Calculated properties

rev-vdW-DF2//r2SCAN+rVV10 run on F-covered GaAs(110) at a coverage of 5.9 F atoms/nm², starting from the clean surface, reaction 1/2 F2(g) → F(surface), 1.35 nm² cell (remark: r2SCAN+rVV10 missed its lab check on metals; a rebuilt layer, which a real surface needn't reach) finished: mean reaction energy between zero coverage and this coverage = -3.41 eV, average ΔE of reaction over the coverage range from 4.4 per nm² to the present coverage = -3.65 eV
HSE06//r2SCAN+rVV10 run on 21.7 O per nm² adsorbed on fully H-capped Ge(111) (one H on every topmost Ge), reaction 1/2 O2(g) → O(surface), 1.25 nm² cell (remark: r2SCAN+rVV10 missed its lab check on metals; a rebuilt layer, which a real surface needn't reach) finished: mean reaction energy between zero coverage and this coverage = -2.49 eV, average ΔE of reaction over the coverage range from 14.4 per nm² to the present coverage = -2.64 eV
HSE06//r2SCAN+rVV10 run on diamond(111), with one H on each top C atom, after replacing 9.1 H per nm² by F, reaction H(surface) + 1/2 F2(g) → F(surface) + 1/2 H2(g), 0.88 nm² cell (remark: r2SCAN+rVV10 missed its lab check on metals) finished: mean reaction energy between zero coverage and this coverage = -1.87 eV
(RPA+rSE)@PBEsol//r2SCAN+rVV10 run on rearranged form of bare monoclinic ZrO2(001), after adsorbing 0.9 HF per nm², reaction HF(g) → HF(surface, split or whole), 1.07 nm² cell (remark: not checked against measurements; rSE may overbind here) finished: mean reaction energy between zero coverage and this coverage = -2.69 eV
rev-vdW-DF2//r2SCAN+rVV10 run on S adsorbed on clean Au(100), coverage 5.9 nm⁻², reaction S(g) → S(surface), 1.34 nm² cell (remark: r2SCAN+rVV10 missed its lab check; a rebuilt layer, which a real surface needn't reach) finished: mean reaction energy between zero coverage and this coverage = -3.64 eV
r2SCAN+rVV10 run on restructured bare (0001) surface of β-Si₃N₄ following adsorption of 9.3 hydrogen atoms per square nanometer, reaction H(g) → H(surface), 1.50 nm² cell (remark: not checked against measurements; a rebuilt layer, which a real surface needn't reach; its edge-sharing tetrahedra may be unusually reactive) finished: mean reaction energy between zero coverage and this coverage = -3.62 eV
rev-vdW-DF2//r2SCAN+rVV10 run on S adsorbed on clean Al(100), coverage 9.4 nm⁻², reaction S(g) → S(surface), 1.27 nm² cell (remark: r2SCAN+rVV10 missed its lab check; a rebuilt layer, which a real surface needn't reach) finished: mean reaction energy between zero coverage and this coverage = -4.99 eV
r2SCAN+rVV10 run on GaN(0001), with three F for every four top Ga atoms, after replacing 5.7 N per nm² by 3 F each, reaction N(surface) + 3/2 F2(g) → 3 F(surface) + 1/2 N2(g), 1.05 nm² cell (remark: not checked against measurements; a rebuilt layer, which a real surface needn't reach; the polar slab has an unscreened field) finished: mean reaction energy between zero coverage and this coverage = -10.08 eV
RPBE//r2SCAN+rVV10 run on tetragonal SrTiO₃(001) with a TiO₂ top layer, initially bare, after 0.8 HBr per nm² are adsorbed, reaction HBr(g) → HBr(surface, split or whole), 1.21 nm² cell (remark: not checked against measurements) finished: mean reaction energy between zero coverage and this coverage = -1.43 eV
rev-vdW-DF2//r2SCAN+rVV10 run on N adsorbed on clean Mo(211), coverage 2.1 nm⁻², reaction 1/2 N2(g) → N(surface), 0.97 nm² cell (remark: r2SCAN+rVV10 missed its lab check; its electronic state is in doubt; r2SCAN+rVV10's magnetism here may be an artefact) finished: mean reaction energy between zero coverage and this coverage = -1.57 eV, average ΔE of reaction over the coverage range from 1.0 per nm² to the present coverage = -1.69 eV
rev-vdW-DF2//r2SCAN+rVV10 run on O-covered ZrN(100) at a coverage of 2.4 O atoms/nm², starting from the clean surface, reaction H2O(g) → O(surface) + H2(g), 0.84 nm² cell (remark: not checked against measurements; a rebuilt layer, which a real surface needn't reach) finished: mean reaction energy between zero coverage and this coverage = -0.93 eV
RPBE//r2SCAN+rVV10 run on initially bare rutile GeO2(110), after replacing 8.4 O per nm² by 2 F each, reaction O(surface) + F2(g) → 2 F(surface) + 1/2 O2(g), 1.07 nm² cell (remark: not checked against measurements; sensitive to the slab's thickness) finished: mean reaction energy between zero coverage and this coverage = -3.60 eV
rev-vdW-DF2//r2SCAN+rVV10 run on F adsorbed on clean Ag(100), coverage 9.0 nm⁻², reaction F(g) → F(surface), 1.33 nm² cell (remark: r2SCAN+rVV10 missed its lab check) finished: mean reaction energy between zero coverage and this coverage = -3.62 eV
r2SCAN+rVV10 run on originally adsorbate-free Si(100) with buckled dimer rows in p(2×2) order, with 6.8 I nm⁻² added by adsorption, reaction I(g) → I(surface), 1.18 nm² cell (remark: this method missed its lab check on metals) finished: mean reaction energy between zero coverage and this coverage = -2.98 eV
RPA@PBEsol//r2SCAN+rVV10 run on α-quartz SiO2(10-10) with 7.6 vicinal silanols per nm², after adsorbing 4.6 HF per nm², reaction HF(g) → HF(surface, split or whole), 1.31 nm² cell (remark: not checked against measurements) finished: mean reaction energy between zero coverage and this coverage = -0.69 eV
RPBE//r2SCAN+rVV10 run on initially bare monoclinic WO3(001), after adsorbing 2.8 HCl per nm², reaction HCl(g) → HCl(surface, split or whole), 1.08 nm² cell (remark: not checked against measurements) finished: mean reaction energy between zero coverage and this coverage = 0.05 eV, average ΔE of reaction over the coverage range from 1.8 per nm² to the present coverage = 0.07 eV
r2SCAN+rVV10 run on 4H-SiC(0001), with one H on each top Si atom, after adsorbing 12.2 H per nm², reaction 1/2 H2(g) → H(surface), 0.98 nm² cell (remark: this method missed its lab check on metals; a rebuilt layer, which a real surface needn't reach; on the hexagonally stacked one of this polytype's two terraces) finished: mean reaction energy between zero coverage and this coverage = 0.18 eV, average ΔE of reaction over the coverage range from 8.1 per nm² to the present coverage = 0.23 eV
r2SCAN+rVV10 run on I-covered InP(110) at a coverage of 10.9 I atoms/nm², starting from the clean surface, reaction 1/2 I2(g) → I(surface), 1.47 nm² cell (remark: this method missed its lab check on metals; a rebuilt layer, which a real surface needn't reach) finished: mean reaction energy between zero coverage and this coverage = -1.05 eV, average ΔE of reaction over the coverage range from 8.2 per nm² to the present coverage = -0.52 eV
rev-vdW-DF2//r2SCAN+rVV10 run on I adsorbed on clean Ru(0001), coverage 5.3 nm⁻², reaction I(g) → I(surface), 0.76 nm² cell (remark: r2SCAN+rVV10 missed its lab check) finished: mean reaction energy between zero coverage and this coverage = -3.63 eV